DFT results

VASP (PBE, initial state) predicts that the +1% strained H–Si(O)–O–Si–Cl surface dimer has a Si 2p core-level shift of the right atom of 1.03 eV.
GGA-PBEsol gives ZrMoRu2As2 [No. 11] a D_calc of 9.78 g/cc and a N(E_F) of 0.64 per eV per atom.